Calculated properties

| formula | symmetry | case | functional | remark | calculated bandgap energy [eV] |
|---|---|---|---|---|---|
| Ba4TeSe3 | Im-3m | - | PBEsol0 | - | 2.44 |
| Al5Ni2TaTi2(101) surface | P4/mbm | 7.1 Å film | HSE06 | - | 0.00 |
| Au2GeSb | Pmmn | - | PBEsol | - | 0.00 |
| AgBa2 | P-3m1 | - | HSE06 | - | 0.00 |
| Zn3Al4Ga | R-3m | - | HISS | - | 0.00 |
| In2Au3Pt(100) surface | C2/m | 19.0 Å film | r²SCAN | - | 0.00 |
| MgZn2-type Mg2Ba(10-10) surface | - | 17.0 Å film | HSE06 | - | 0.00 |
| Mn3Sr2As2O2(100) surface | I4/mmm | 7.8 Å film | PBEsol+DMFT | - | 0.00 |
| Al5Ga4Zn | P2/m | - | LDA | - | 0.00 |
| PtSiS(100) surface | Pca21 | 5.8 Å film | HSE06 | doubtful | 2.23 |
| AuRu4Sc5(101) surface | P4/mmm | 9.4 Å film | HSE06 | - | 0.00 |
| Al2CuAg3 | - | (110) thin film, about 9 Å thick (on the ordered crystal's own axes), with Au for the outermost Ag | r²SCAN | - | 0.00 |
| SnAuAg7 | Imm2 | - | HSE06 | - | 0.00 |
| VS | P-6m2 | - | HSE06 | - | 0.00 |
| Li2CN2 | I4/mmm | (100) surface, 5.5 Å film | PBE0@PBE | - | 5.05 |
| V2Bi | I4/mmm | - | optPBE-vdW | - | 0.00 |